Computed values

Compound  Symmetry  Functional  Calculated smallest direct gap [eV]
Ga3AlNAs3  Pmm2  r²SCAN+SOC  0.420